First-principles data

Crystal & Symmetry & Functional & Result \\
\hline
NiCoGeSi & Pmn2₁ & r²SCAN & electronic density of states near the Fermi level (within about 0.2 eV) 0.356 states/eV per atom \\
Al₂PAs & R3m & GGA-PBEsol & volume per atom 21.7 Å^3/atom \\